Computed values

dehydrated amorphous SiO2 with strained, exposed Si sites and 1.4 free OH/nm², surface O atom (bonded to H and Si, and to Hf of the adsorbate; 0.2 Å above the adsorbate-free surface's top heavy atom) beside reacted HfF4 (split into F2Hf (on O) and 2 × F (on Si)), at a coverage of 0.69/nm²
functional: r²SCAN ΔSCF on r²SCAN+rVV10 geometries
remark: its lab check passed, but had no case like this; one small patch, and a learned potential made the glass; the surface is metastable, as it has a lower form; other products may be lower
core-level O 1s binding energy (from the vacuum level of the adsorbate-free surface, calibrated to one measured line): 539.73 eV
core-level O 1s binding-energy shift (relative to the substrate's own line): 1.56 eV
initial-state part of the O 1s shift (relative to the substrate's own line): 1.00 eV
final-state (screening) part of the O 1s shift (relative to the substrate's own line): 0.56 eV

bare a-Al2O3 surface, surface O atom (bonded to 2 Al, and to Si of the adsorbate; 0.3 Å below the adsorbate-free surface's top heavy atom; one of 2 alike) beside reacted SiCl4 (split into Cl2Si (on O) and 2 × Cl (on Al)), at a coverage of 0.90/nm²
functional: r²SCAN ΔSCF on r²SCAN+rVV10 geometries
remark: its lab check passed, but had no case like this; one small patch, and a learned potential made the glass; other products may be lower
core-level O 1s binding energy (from the vacuum level of the adsorbate-free surface, calibrated to one measured line): 538.57 eV
core-level O 1s binding-energy shift (relative to the substrate's own line): 1.70 eV
initial-state part of the O 1s shift (relative to the substrate's own line): 1.58 eV
final-state (screening) part of the O 1s shift (relative to the substrate's own line): 0.12 eV

hydroxylated (-111) surface of monoclinic HfO2 with 2.3 terminal and 2.3 bridging OH groups per nm², O atom (bonded to H and P; donating an H bond to O; O-P 1.55 Å) of intact adsorbed BuPO3H2, at a coverage of 0.76/nm²
functional: r²SCAN ΔSCF on r²SCAN+rVV10 geometries
remark: its lab check passed, but had no case like this; at best metastable, as a reacted form is lower
core-level O 1s binding energy (from the vacuum level of the adsorbate-free surface, calibrated to one measured line): 537.38 eV
core-level O 1s binding-energy shift (relative to the substrate's own line): 2.18 eV
initial-state part of the O 1s shift (relative to the substrate's own line): 0.60 eV
final-state (screening) part of the O 1s shift (relative to the substrate's own line): 1.58 eV